Simulation summary

| crystal | space group | system | theory | remark | result | experiment |
|---|---|---|---|---|---|---|
| Hf3ZrC2N2 | Cmmm | - | r²SCAN | - | electron-phonon coupling strength λ 0.469; electron mean free path at room temperature 9.280 nm | - |
| W3Al2Si4 | C2 | - | r²SCAN | - | electron-phonon coupling strength λ 0.346; electron mean free path at room temperature 6.079 nm | - |
| CuAl | Cmme | - | r²SCAN | - | electron-phonon coupling strength λ 0.253; electron mean free path at room temperature 16.91 nm | - |
| cubic TaC | - | (110)-plane biaxial strain: +0.8% | GGA-PBEsol | - | electron-phonon coupling strength λ 0.801; electron mean free path at room temperature 4.443 nm | unstrained TaC (Fm-3m): electron–phonon coupling constant 0.62 |
| Ti3NbSi2 | Cmmm | - | r²SCAN | - | electron-phonon coupling strength λ 0.476; electron mean free path at room temperature 3.087 nm | - |
| Zr4N3O | Cmmm | - | r²SCAN | - | electron-phonon coupling strength λ 0.889; electron mean free path at room temperature 3.634 nm | - |
| Sc3AlC | Cmmm | - | r²SCAN | doubtful | electron-phonon coupling strength λ 0.242; electron mean free path at room temperature 4.507 nm | - |
| WMoRu5Cu | Amm2 | - | r²SCAN | - | electron-phonon coupling strength λ 0.380; electron mean free path at room temperature 5.309 nm | - |
| MgScAu2 | Fm-3m | - | r²SCAN | doubtful: two programs disagree under PBEsol | electron-phonon coupling strength λ 0.462 | - |
| NiAl7 | C2/m | - | r²SCAN | - | electron-phonon coupling strength λ 0.414; electron mean free path at room temperature 11.04 nm | - |
| NbTa2W3 | Amm2 | - | r²SCAN | - | electron-phonon coupling strength λ 0.439; electron mean free path at room temperature 9.756 nm | - |
| ZrNbAl6 | Cmmm | - | r²SCAN | - | electron-phonon coupling strength λ 0.158; electron mean free path at room temperature 17.04 nm | - |
| Ca2CuSi | Amm2 | in the unit cell of Ca2IrSi | GGA-PBEsol | - | electron-phonon coupling strength λ 0.429; electron mean free path at room temperature 4.440 nm | - |
| SrLaAgSn | F-43m | - | r²SCAN | doubtful | electron-phonon coupling strength λ 0.206; electron mean free path at room temperature 15.68 nm | - |
| Ti2MoAu | Ama2 | - | r²SCAN | - | electron-phonon coupling strength λ 0.561; electron mean free path at room temperature 2.519 nm | - |
| TiTaNb2 | F-43m | in the unit cell of TiTaW2 | GGA-PBEsol | doubtful | electron-phonon coupling strength λ 1.863; electron mean free path at room temperature 1.475 nm | - |